Simulation summary

| formula | space group | case | theory | S at carrier concentration 1e+18 cm⁻³ and T = 900 K [μV/K] | S at carrier concentration 1e+19 cm⁻³ and T = 900 K [μV/K] | S at carrier concentration 1e+20 cm⁻³ and T = 900 K [μV/K] | S at carrier concentration 1e+21 cm⁻³ and T = 900 K [μV/K] |
|---|---|---|---|---|---|---|---|
| BiF3 | Pnma | holes | r²SCAN + spin-orbit coupling | 838 | 639 | 441 | 242 |